* IrCu2Al intermetallic [No. 65]: vdW-DF-cx (remark: doubtful: it includes the strain energy of another functional's geometry) formation energy from the elements -0.12 eV atom⁻¹